r2SCAN+rVV10 run on LaNiGe2 in Cmcm, no. 63 finished: volume per atom = 19.1 Å^3/atom
r2SCAN run on SnGe3Si in Cm, no. 8, arsenic-for-germanium substitution (As_Ge) (site 4 of 6), 1 in 18 finished: lattice parameter a = 13.61 Å, cell parameter along the b axis = 4.138 Å, unit cell dimension c = 10.07 Å, average nearest-neighbor distance at the 4-coordinate dopant site = 2.531 Å, lattice volume change on a per-atom basis = 1.047 %
PBEsol run on NiAs-type cobaltous sulfide(10-10) surface in P6_3/mmc, no. 194, 11.4 Å film finished: surface energy per unit area = 0.66 J/m2
r2SCAN run on Ni12P5 in P-1, neutral P interstitial, 34-atom cell, P-rich finished: energy of formation = 2.54 eV
r2SCAN run on Mg2GeSi2O8 in C2/m, no. 12 finished: ΔEf = -2.71 eV/atom
optB88-vdW run on Cd3Zn2Se2Te3 in Imm2, (100) surface, 4.3 Å film finished: CBM depth below vacuum = 3.68 eV
PBEsol run on chalcopyrite copper gallium ditelluride(110) surface, 4.2 Å film finished: mean NN distance = 2.526 Å, vertical distance between the film's topmost and bottommost nuclei = 2.871 Å, shortest interatomic contact = 2.492 Å
PET-MAD-S 1.6 (machine-learned potential) run on ZnInPS in R3m, no. 160 (remark: without LO-TO splitting) finished: highest Γ-point phonon frequency = 347 cm⁻¹
LDA run on Ca3Mg2Cu2As4 in P-3m1, no. 164, bismuth-for-calcium substitution (Bi_Ca) (9-fold site), 1 in 9 (remark: doubtful: it includes the strain energy of another functional's geometry) finished: ΔE_sub = 3.88 eV
r2SCAN run on Co6HfSi4 in P-6m2, no. 187 finished: volume per atom = 11.6 Å^3/atom
r2SCAN run on Pt5Cu3 in P1, Zn substituting for Pt (site 4 of 5), 1 in 15 finished: lattice parameter a = 4.680 Å, cell parameter along the b axis = 4.660 Å, unit cell dimension c = 5.424 Å, average nearest-neighbor distance at the 12-coordinate dopant site = 2.686 Å, lattice volume change on a per-atom basis = -0.631 %
TPSS run on orthorhombic dicadmium stannate, nickel-for-tin substitution (Ni_Sn), 1 in 4 finished: calculated largest spacing between adjacent energy levels near the Fermi level = 0.758 eV, calculated highest occupied to lowest unoccupied eigenvalue gap = 0.758 eV
PBEsol run on FeNi5B6 in Amm2, no. 38, neutral boron vacancy (V_B) (site 2 of 4), 36-atom cell, from the pure elements finished: energy of formation = 0.32 eV
vdW-DF-cx run on CdHg4Se4Te(100) surface in I-4m2, no. 119, 8.8 Å film finished: calculated band-gap energy = 0.53 eV
HSE06+D3 run on BSe in R3m, sheet, 4 layers finished: calculated minimum direct energy gap = 3.839 eV
r2SCAN run on cadmium(II) telluride in P4_2/mnm, no. 136 finished: ΔEf = -0.52 eV/atom; vs experiment: CdTe (zincblende, F-43m): formation enthalpy -22.1 kcal/mol
BEEF-vdW run on Co2V2O7 in C2/m, (110) surface, 9.8 Å film finished: total magnetic moment per atom = 0.55 μ_B/atom
vdW-DF3-opt2 run on Cd4SSe3 in P3m1, no. 156, mercury-for-cadmium substitution (Hg_Cd) (site 3 of 8), 1 in 24 (remark: doubtful: it includes the strain energy of another functional's geometry) finished: ΔE_sub = 0.90 eV
PBEsol run on MgCdHgZnS4 in I-4, no. 82 finished: mh* (harmonic average over directions) = 0.423 m_0, VRH shear modulus G = 20.46 GPa, E_VRH = 55.47 GPa, maximum zone-centre phonon frequency ω_max of the modelled cell = 351.3 cm⁻¹, excess enthalpy over a mechanical mixture of I-42m Mg2HgZnS4 and I-42m Cd2HgZnS4 = 0.159 meV atom⁻¹, Hill-averaged Poisson ratio = 0.356
r2SCAN+SOC run on AuCu4Sn3 in Pmm2, no. 25 finished: density of states within about 0.4 eV of the Fermi energy = 0.395 states/eV per atom
HSE06 run on TiCoNiZn(100) surface in I-4m2, no. 119, 3.8 Å film finished: density of states within about 0.2 eV of the Fermi energy = 0.649 states/eV per atom
MN15-L run on Pd9CuIn2 in P4/mmm, no. 123, neutral copper-on-palladium antisite defect (Cu_Pd) (site 2 of 4), 24-atom cell finished: density of states within about 0.4 eV of the Fermi energy = 0.665 states/eV per atom
HSE06 run on Mg6ZnAl in C2/m, no. 12, neutral magnesium vacancy (V_Mg) (next to 2 Al, 8 Mg and 2 Zn), 32-atom cell finished: density of states within about 0.4 eV of the Fermi energy = 0.315 states/eV per atom
LDA run on Y4SiSbTe2 in P2/m, no. 10, phosphorus-for-tellurium substitution (P_Te) (site 2 of 2), 25% P finished: density of states within about 0.4 eV of the Fermi energy = 0.252 states/eV per atom
HSE06 run on Nb6RhAu in Pm-3, no. 200, hafnium-for-niobium substitution (Hf_Nb), 1 in 24 finished: density of states within about 0.4 eV of the Fermi energy = 0.694 states/eV per atom
r2SCAN run on Ta2CuAl5 in P4/mmm, neutral Cu vacancy, 32-atom cell finished: density of states within about 0.4 eV of the Fermi energy = 0.519 states/eV per atom
MACE-MPA-0+D3(BJ) (machine-learned potential) run on HfZrTi2S8 in C2/m, no. 12 finished: bulk elastic modulus = 44 GPa
LDA run on Sc2IrPtIn4 in Amm2, no. 38 finished: density of states within about 0.4 eV of the Fermi energy = 0.470 states/eV per atom
v2-sregTM run on BaSrPdAl(11-20) surface in R3m, no. 160, 11.0 Å film finished: density of states within about 0.2 eV of the Fermi energy = 0.954 states/eV per atom
HSE06 run on lanthanum yttriate(10-11) surface in P6/mmm, no. 191, 8.1 Å film finished: calculated minimum direct energy gap = 3.722 eV
r2SCAN+SOC run on rhombohedral Sb in R-3m, Sc substituting for Sb, 6.25% Sc finished: density of states within about 0.4 eV of the Fermi energy = 0.184 states/eV per atom
r2SCAN run on V13Cr3 in Amm2, no. 38, neutral vanadium vacancy (Vac_V) (site 5 of 7), 32-atom cell finished: mean outward relaxation of the nearest neighbours around the defect = -0.032 Å, maximum atomic displacement in the host lattice = 0.181 Å